DFT results

r²SCAN gives Ca15Ge17O48 [P1] an average volume per atom of 12.2 Å^3/atom.

r²SCAN predicts that Hf6C2N5 [C2/m] has an enthalpy of formation of -1.46 eV/atom.